Q: What does DFT-r2SCAN give for Pr2SiO4(CN2) in P-1?
A: The electronic permittivity is 3.78.

Q: What does DFT-r2SCAN give for CaMgIn6 in Fm-3m?
A: The magnetic moment is 0.00 μB per atom.